Computed values

According to HSE06, ScInGe (Cmcm) has a density of states within about 0.2 eV of the Fermi level of 0.266 states/eV per atom, a shear modulus (Hill average) of 34.68 GPa, a Young's modulus (Hill average) of 90.17 GPa, a Poisson's ratio (Hill average) of 0.300, a longitudinal speed of sound in a polycrystal of 4.438 km/s and a transverse speed of sound in a polycrystal of 2.371 km/s.
At the r²SCAN level, Eu2Au4GaGe3 (P-4m2) shows a density of states within about 0.2 eV of the Fermi level of 0.829 states/eV per atom, a spin polarisation near the Fermi level of 51.38 % and a largest spin moment on one atom of 6.458 μB.
At the HISS level, Ni12AlP3 (P4/mmm) (+0.8% (100) biaxial strain) shows a computed band gap of 0.00 eV.
At the r²SCAN level, AlBPSb (Pm) (-3% (001) biaxial strain) shows a lattice constant a of 6.015 Å, a lattice constant b of 3.611 Å, a lattice constant c of 6.849 Å, a density of 4.254 g/cm³, a mean distance to the nearest neighbour of 2.150 Å and a shortest distance from B to its first shell of neighbours of 1.953 Å.
According to optB88-vdW, LiVPtHg (F-43m) has a lowest optical phonon at the zone centre (negative if imaginary) of 142.2 cm⁻¹.
At the HSE06 level, HfAu4Ag (C2/m) shows a computed band gap of 0.00 eV.
According to r²SCANh, SnBiSbTe4 (P21/m) (on the lattice of GeBiSbTe4) has a computed smallest direct gap of 0.762 eV.
According to vdW-DF2, Sc3Al (Pm-3m) has a volume of 22.1 Å³ per atom.